Simulation summary

* HgSn4SeTe4 (I4mm): PBEsol+SOC N(E) within ~0.2 eV of EF 0.316 states/eV per atom